First-principles data

[r2SCAN meta-GGA] NaCu4P2 (R-3m): energy of formation = -0.2 eV/atom
[r2SCAN meta-GGA] NaSnP (R3m): energy of formation = -0.4 eV/atom
[r2SCAN meta-GGA] La3PdN (Pnma): energy of formation = -1.0 eV/atom
[rev-vdW-DF2] Ag2WSe4 (I-42m): energy of formation = -0.2 eV/atom
[r2SCAN meta-GGA] NiAs-type ZrTe: energy of formation = -1.0 eV/atom
[r²SCAN+rVV10] SiCN (Pbcn): energy of formation = -0.6 eV/atom
[r²SCAN+D4] SiBrCl (P21/m): energy of formation = -0.9 eV/atom
[r2SCAN meta-GGA] elpasolite Cs2LiYCl6 (Fm-3m): energy of formation = -2.5 eV/atom